Calculations on a BaSrF2Cl2(110) slab (Imma, orthorhombic) (6.5 Å film) with revTPSS yield a VBM depth below vacuum of 6.58 eV.
With DFT-LDA, we obtain for a 2D sheet of GeC a VBM depth below vacuum of 5.11 eV.
With DFT (PBE), we obtain for an In2NP(11-20) slab (P3m1, trigonal) (9.7 Å film) a VBM depth below vacuum of 5.06 eV.
With DFT (PBEsol), we obtain for a chalcopyrite AgGaSe2(110) slab (I-42d, tetragonal) (4.2 Å film) a VBM depth below vacuum of 6.01 eV.
Calculations on a Zn2SSe(11-20) slab (R3m, rhombohedral) (3.9 Å film) with HSE06@PBE yield a VBM depth below vacuum of 6.76 eV.
Calculations on an Al4PBi2Sb(11-20) slab (P3m1, trigonal) (6.5 Å film) with r2SCAN meta-GGA yield a VBM depth below vacuum of 4.91 eV.
With DFT (PBE), we obtain for an In3Al2As4Sb(11-20) slab (R3m, rhombohedral) (8.6 Å film) a VBM depth below vacuum of 4.94 eV.
With HSE06@PBE, we obtain for an InGaN2(11-20) slab (P3m1, trigonal) (10.0 Å film) a VBM depth below vacuum of 6.02 eV.
Calculations on a sheet of InAlGaSe2S with r2SCAN+rVV10 (remark: doubtful) yield a VBM depth below vacuum of 6.09 eV.
With HSE06@PBE, we obtain for a wurtzite AlSb(10-10) slab (P63mc, hexagonal) (11.4 Å film) a VBM depth below vacuum of 5.15 eV. In experiments on AlSb (F-43m), the ionisation energy is 5.2 eV.
With optB88-vdW, we obtain for a thin film exposing the (001) face of KI (about 11 Å thick) a VBM depth below vacuum of 5.53 eV.
Calculations on an Al2Ge2O7(001) slab (C2/c, monoclinic) (4.6 Å film) with r2SCAN+rVV10 yield a VBM depth below vacuum of 6.96 eV.
With DFT (PBE), we obtain for a 2D sheet of GeBiSbTe4 (R3m, rhombohedral) (1 layer) (remark: doubtful) a VBM depth below vacuum of 5.22 eV.
With DFT (PBEsol), we obtain for the (110) surface of Hg2SeTe (Pmc21) (7.8 Å film) a VBM depth below vacuum of 5.10 eV.
With DFT (PBEsol), we obtain for an AgGaO2(11-20) slab (P3m1, trigonal) (6.3 Å film) a VBM depth below vacuum of 6.16 eV.
Calculations on a thin film exposing the (001) face of ZnP2 (about 14 Å thick, with Sb for the outermost P) with DFT (PBEsol) yield a VBM depth below vacuum of 4.41 eV.
Calculations on neutral V_Te (site 2 of 6) in a sheet of ScBiSb2Te6 (20-atom cell) with DFT (PBE) (remark: doubtful) yield a VBM depth below vacuum of 4.87 eV.
With DFT-LDA, we obtain for a 2D sheet of Cd2AsPSe6 (R3, rhombohedral) (4 layers) (remark: doubtful) a VBM depth below vacuum of 6.05 eV.
Calculations on an In2Al3P5(100) slab (Imm2, orthorhombic) (8.0 Å film) with DFT (PBEsol) yield a VBM depth below vacuum of 5.61 eV.
With DFT-LDA, we obtain for a GaAlAsSb(11-20) slab (P3m1, trigonal) (6.3 Å film) a VBM depth below vacuum of 5.16 eV.
With r2SCAN+D3(BJ), we obtain for a 2D sheet of Ga2SeS (P63mc, hexagonal) (4 layers) (remark: doubtful) a VBM depth below vacuum of 5.27 eV.
Calculations on a PbSb2O6-type CaSb2O6(11-20) slab (P-31m, trigonal) (5.3 Å film) with DFT (PBE) yield a VBM depth below vacuum of 6.88 eV.
With PBE+D3(BJ), we obtain for a Zn3S2Se(11-20) slab (P3m1, trigonal) (3.9 Å film) a VBM depth below vacuum of 5.93 eV.
With revTPSS, we obtain for a thin film exposing the (110) face of YScN2 (about 10 Å thick ({100} on the underlying cubic axes), with In for the outermost Y) a VBM depth below vacuum of 4.10 eV.